| Compound | Case | Functional | Remark | Result |
|---|---|---|---|---|
| one W atom on free-standing monolayer 1H-WSe2 with O in place of one Se of the upper face | - | RPBE on r2SCAN+rVV10 geometries | not checked against measurements; the top is a crossing of two electronic states; a trap on the path costs more to leave; from below, a trap on the path costs more to leave; assumes that the spin changes freely | energy barrier for penetration through the sheet from above, measured from the landing site 1.23 eV; energy barrier for penetration through the sheet from below, measured from the landing site 0.10 eV |
| Cd adatom on free-standing graphene with a divacancy | - | rev-vdW-DF2 on r2SCAN+rVV10 geometries | not checked against measurements; a trap on the path costs more to leave | ΔE‡ for passage through the sheet, relative to the landing site 1.34 eV |
| one Ta atom on free-standing monolayer 1T-PtS2 with one S vacancy in the upper face | - | rev-vdW-DF2 on r2SCAN+rVV10 geometries | not checked against measurements; may not be converged; a trap on the path costs more to leave; from below, a trap on the path costs more to leave; assumes that the spin changes freely | energy barrier for penetration through the sheet from above, measured from the landing site 3.72 eV; energy barrier for penetration through the sheet from below, measured from the landing site 0.06 eV |
| one sodium atom on a free-standing graphene sheet with a single carbon vacancy | - | r2SCAN+rVV10 | not checked against measurements | ΔE‡ for passage through the sheet, relative to the landing site 5.64 eV |
| one Co atom on free-standing monolayer h-BN with a 21.8° tilt boundary of pentagons and heptagons, with B-B bonds | - | r2SCAN+rVV10 | not checked against measurements; assumes that the spin changes freely | energy barrier for penetration through the sheet from above, measured from the landing site 1.68 eV; energy barrier for penetration through the sheet from below, measured from the landing site 1.40 eV |
| single Ru atom on freestanding 1H-NbS2 monolayer with one S vacancy in the top S layer | - | rev-vdW-DF2 | not checked against measurements; a trap on the path costs more to leave; from below, a trap on the path costs more to leave | energy barrier for penetration through the sheet from above, measured from the landing site 1.62 eV; energy barrier for penetration through the sheet from below, measured from the landing site 1.43 eV |
| lone Ru atom on a free-standing 1H-MoS2 sheet, one layer thick, with Re substituting for one Mo | - | r2SCAN+rVV10 | not checked against measurements | ΔE‡ for passage through the sheet, relative to the landing site 3.08 eV |
| single copper adatom on suspended monolayer WS2 (1H polytype) without defects | - | r2SCAN+rVV10 | not checked against measurements | ΔE‡ for passage through the sheet, relative to the landing site 4.47 eV |
| one Rh atom on free-standing monolayer 1H-TaS2 with O in place of one S of the upper face | - | RPBE on rev-vdW-DF2 geometries | not checked against measurements; a trap on the path costs more to leave | energy barrier for penetration through the sheet from above, measured from the landing site 2.10 eV; energy barrier for penetration through the sheet from below, measured from the landing site 2.72 eV |
| one Cu atom on free-standing monolayer 1H-MoS2 with two S vacancies, one in each face and as close as they can be, at 4% biaxial tension | - | r2SCAN+rVV10 | not checked against measurements; leaving the opening costs more | ΔE‡ for passage through the sheet, relative to the landing site 0.83 eV |
| one Mo atom on free-standing monolayer 1H-MoS2 with a 21.8° tilt boundary of pentagons and heptagons, with Mo-Mo bonds | - | rev-vdW-DF2 on r2SCAN+rVV10 geometries | not checked against measurements; leaving the opening costs more | ΔE‡ for passage through the sheet, relative to the landing site 0.53 eV |
| Au (single atom) / free-standing pristine 1L 1T-HfS2 | - | rev-vdW-DF2 on r2SCAN+rVV10 geometries | not checked against measurements | ΔE‡ for passage through the sheet, relative to the landing site 2.34 eV |
| lone chromium (Cr) atom on free-standing monolayer h-BN with an isolated B vacancy, lattice stretched 4% in both in-plane directions | - | rev-vdW-DF2 on r2SCAN+rVV10 geometries | not checked against measurements; leaving the opening costs more | ΔE‡ for passage through the sheet, relative to the landing site 0.61 eV |
| one Sn atom on suspended single-layer 1H-WS2 containing one W vacancy | - | HSE06+rVV10 on r2SCAN+rVV10 geometries | not checked against measurements; a trap on the path costs more to leave; leaving the opening costs more | ΔE‡ for passage through the sheet, relative to the landing site 0.90 eV |
| one Na atom on free-standing monolayer 1H-WSe2 with one W vacancy | - | rev-vdW-DF2 on r2SCAN+rVV10 geometries | not checked against measurements; a trap on the path costs more to leave; from below, a trap on the path costs more to leave; leaving the opening costs more | energy barrier for penetration through the sheet from above, measured from the landing site 1.06 eV; energy barrier for penetration through the sheet from below, measured from the landing site 1.07 eV |
| one Bi atom on suspended single-layer 1H-TaS2 containing one Ta vacancy | - | rev-vdW-DF2 | not checked against measurements; leaving the opening costs more | ΔE‡ for passage through the sheet, relative to the landing site 1.07 eV |
| free-standing h-BN monolayer with one N vacancy and one S atom on its surface | the relaxed defect's two sides differ, and one is called the upper | HSE06-D3(BJ) on r2SCAN+rVV10 geometries | r2SCAN+rVV10 missed the one such barrier measured; only between two bound sites, not for getting free; leaving the opening costs more; partly strain, at r2SCAN+rVV10's lattice constant | barrier to pass through the sheet from where it lands (from above) 1.83 eV; barrier to pass through the sheet from where it lands (from below) 1.83 eV |
| lone Rh atom on a free-standing 1H-MoS2 sheet, one layer thick, with Re substituting for one Mo | - | HSE06+rVV10 on r2SCAN+rVV10 geometries | not checked against measurements | ΔE‡ for passage through the sheet, relative to the landing site 3.88 eV |
| one Ga adatom on unsupported graphene with a four-atom hole (a C and its three first neighbours) whose 6 dangling bonds are each passivated by one H | - | HSE06+rVV10 on r2SCAN+rVV10 geometries | not checked against measurements | ΔE‡ for passage through the sheet, relative to the landing site 1.65 eV |
| one Nb atom on a free-standing trigonal-prismatic (1H) WS2 monolayer lacking one S atom in the upper face and the S atom directly beneath it | - | HSE06+rVV10 on r2SCAN+rVV10 geometries | not checked against measurements | ΔE‡ for passage through the sheet, relative to the landing site 3.99 eV |
| Ru adatom on free-standing graphene with a divacancy | - | RPBE on r2SCAN+rVV10 geometries | not checked against measurements; leaving the opening costs more | ΔE‡ for passage through the sheet, relative to the landing site 1.66 eV |
| one Pb atom on suspended single-layer 1H-MoS2 containing one Mo vacancy | - | rev-vdW-DF2 on r2SCAN+rVV10 geometries | not checked against measurements; assumes that the spin changes freely; leaving the opening costs more | ΔE‡ for passage through the sheet, relative to the landing site 1.23 eV |
| single Mg atom on freestanding 1H-NbS2 monolayer with one S vacancy in the top S layer | - | RPBE on rev-vdW-DF2 geometries | not checked against measurements | energy barrier for penetration through the sheet from above, measured from the landing site 2.09 eV; energy barrier for penetration through the sheet from below, measured from the landing site 2.07 eV |
| one K atom adsorbed on suspended graphene with an SW(55-77) defect | - | RPBE on r2SCAN+rVV10 geometries | not checked against measurements | ΔE‡ for passage through the sheet, relative to the landing site 11.94 eV |